Simulation summary

compound, symmetry, system, functional, remark, result
4H-silicon carbide, -, "C-Al pair (C(i)–Al(Si)), most stable configuration of each charge state", HSE06, not checked against measurements, "relaxation volume (charge 0) 13.9 Å³; slope of the formation energy with tensile biaxial strain in the (001) plane (charge 0) -438 meV/%; slope of the formation energy with tensile strain under uniaxial stress along [100] (charge 0, minimum over orientations) -300 meV/%; slope of the formation energy with tensile strain under uniaxial stress along [100] (charge 0, maximum over orientations) -110 meV/%"
HZO, Pc, "Ta-Sr pair (TaHf–SrHf), chemically ordered alloy, most stable configuration at every charge state", r2SCAN, not checked against measurements, "relaxation volume (charge -1, Fermi level at the valence band top) 11.0 Å³; relaxation volume (charge -1, Fermi level at the conduction band bottom) 8.9 Å³; slope of the formation energy with tensile biaxial strain in the (001) plane (charge -1, Fermi level at the valence band top) -187 meV/%; slope of the formation energy with tensile strain under uniaxial stress along [100] (charge -1, Fermi level at the valence band top) -35 meV/%"